| crystal | system | theory | remark | log stability constant (log₁₀ K) at 25 °C |
|---|---|---|---|---|
| [Mn(NH3)5(H2O)]²⁺ + NH3 ⇌ [Mn(NH3)6]²⁺ + H2O in water | - | r2SCAN-D4/SMD//B3LYP-D4 with 12 explicit outer waters | the same calculation in ωB97M-V/SMD missed its lab check; the method's mean absolute error on like measurements is 1.9 log units | 1.9 |
| the aqueous equilibrium [Sn(H2O)5]²⁺ + C6H4N3⁻ ⇌ [Sn(C6H5N3)(OH)(H2O)2]⁺ + 2 H2O | ligand, in any protonation state: benzotriazole | ωB97M-V/SMD//B3LYP-D4 with 12 explicit outer waters plus a DLPNO-CCSD(T) correction found without them | the same calculation in ωB97M-V/SMD missed its lab check; the method's mean absolute error on like measurements is 2.3 log units | 3.9 |
| NH3 binding to [Cr(NH3)2(H2O)4]³⁺ in water (giving [Cr(NH3)3(H2O)3]³⁺ + H2O) | - | r2SCAN-D4/SMD//B3LYP-D4 with no outer waters | the same calculation in ωB97M-V/SMD missed its lab check; the method's mean absolute error on like measurements is 8.8 log units | 7.1 |
| the aqueous equilibrium [Ru(H2O)6]³⁺ + C4H2O4²⁻ ⇌ [Ru(C4H3O4)(OH)(H2O)4]⁺ + H2O | ligand, in any protonation state: maleate | ωB97M-V/C-PCM//B3LYP-D4 with no outer waters | the same calculation in ωB97M-V/SMD missed its lab check | 42.6 |